r2SCAN+U+rVV10 predicts that Tl₂₃Cu₇AuTcBr₄₈ (space group P1̄) has a formation energy of -0.72 eV per atom.